GeSiO4 (Pmn21, no. 31) / DFT-PBE / average volume per atom 9 Å³/atom